Simulation summary

When Ga2AlB2Sb5 (space group R3m) is calculated with r2SCAN meta-GGA, the lattice parameter along the a axis is 4.095 Å, the unit cell dimension c is 50.76 Å, the density ρ is 5.385 g/cm³ and the average distance from each atom to its closest neighbor is 2.445 Å.
We ran r2SCAN+D4 on KBaBi (space group F$\bar{4}$3m, no. 216) and found that its ΔE$_f$ is -0.86 eV/atom.
When Cs2KRbCa4Sb4 (space group I4mm) (-1.5% uniaxial strain along [100]) is calculated with r2SCAN meta-GGA, the unit cell dimension c is 17.34 Å, the density ρ is 3.441 g/cm³, the average distance from each atom to its closest neighbor is 3.387 Å, the shortest Ca–neighbor distance in the first coordination shell is 3.158 Å, the distance from calcium to the furthest atom in its first coordination sphere is 3.176 Å and the average transverse strain is 0.360 %.
We ran PET-OMat-S (machine-learned potential) on SrGeS$_2$ (space group Pm, no. 6) (remark: without LO-TO splitting) and found that its top zone-centre optical mode is 327 cm⁻¹.